intermetallic NdCd6 (310) surface (space group I4/mmm, tetragonal) by r²SCAN -> surface energy 0.7 J/m2
YBO2Se (space group Cmc21) by r2SCAN+rVV10 -> formation energy -2.7 eV/atom
thorium niobium silicide (ThNbSi3) (space group P63/mmc, hexagonal), (10-10)-oriented surface by r²SCAN -> work function 4.2 eV
calcium bismuth oxide (CaBi2O4) (space group C2/m, monoclinic) by strained cells' levels (r2SCAN, without spin-orbit coupling) -> electrons' deformation potential 0.8 eV
CdSnSbP (space group I212121, orthorhombic) by r²SCAN -> shear modulus 24 GPa, Young's modulus 62 GPa
In2Te2S (space group Cc, monoclinic) by r2SCAN+rVV10 -> shear modulus 12 GPa, Young's modulus 31 GPa
Ge2SeS (space group Pmc21) by r2SCAN+D4 -> density 4.70 g/cm³, energy above competing phases 23 meV/atom
aluminum chromium oxide (AlCrO3) (space group R-3, rhombohedral) by r²SCAN -> magnetic moment 0.0 μB/atom